PBEsol run on Li5Cu9S9 in R3m finished: formation energy = -0.5 eV per atom
r2SCAN run on orthorhombic DyAu2Si in Pnma finished: formation energy = -0.7 eV per atom
HSE06 run on MgS2O7 in C2 finished: formation energy = -1.7 eV per atom
r2SCAN run on tetragonal CaSc2ZnN in P4/mmm finished: formation energy = -0.9 eV per atom
r2SCAN run on rhombohedral LiAl(CN2)2 in R-3m finished: formation energy = -0.6 eV per atom
HSE06 run on hexagonal ordered In0.25Al0.75P in P6_3mc finished: formation energy = -0.6 eV per atom
HSEsol run on CsAu3Se2 in P-3m1 finished: formation energy = -0.5 eV per atom
PBE run on orthorhombic Rb2Mn3S4 in C222 finished: formation energy = -0.9 eV per atom
r2SCAN run on hexagonal LuAlO3 in P6_3/mmc finished: formation energy = -3.5 eV per atom
r2SCAN run on Sc3Ni4Ge4 in Immm finished: formation energy = -0.8 eV per atom
r2SCAN run on tetragonal Sr(ClO4)2 in I-4 finished: formation energy = -0.7 eV per atom; vs measured: Sr(ClO4)2 (phase not stated): formation enthalpy -762.69 kJ/mol (298 K)
PBEsol run on orthorhombic Sm3Tl5 in Cmcm finished: formation energy = -0.4 eV per atom
r²SCAN+U run on cubic NiThO3 in Pm-3m finished: formation energy = -2.6 eV per atom
r²SCAN+rVV10 run on tetragonal LiAsTe2 in I4_1/amd finished: formation energy = -0.4 eV per atom
r²SCAN+rVV10 run on orthorhombic TlPbI3 in Cmcm finished: formation energy = -0.7 eV per atom
PBE run on orthorhombic MnS3 in Pnnm finished: formation energy = -0.4 eV per atom
rev-vdW-DF2 run on monoclinic Na2ZrS3 in P2_1/m finished: formation energy = -1.5 eV per atom
r²SCAN+U run on monoclinic Fe2SiO4F in C2/c finished: formation energy = -2.3 eV per atom
r²SCAN+U run on tetragonal Ba2FeMoO6 in I4/mmm finished: formation energy = -2.5 eV per atom
r2SCAN run on cubic Cs2PbF6 in Fm-3m finished: formation energy = -2.6 eV per atom
PBE run on Pb2O(SeO4) in C2/m finished: formation energy = -1.0 eV per atom
r2SCAN run on Fe4IrPtSi2 in P-4m2 finished: formation energy = -0.3 eV per atom
r²SCANh run on tetragonal Rb2HgGeO4 in I-4 finished: formation energy = -1.5 eV per atom
r2SCAN run on orthorhombic LaHfCo6B4 in Pmmm finished: formation energy = -0.4 eV per atom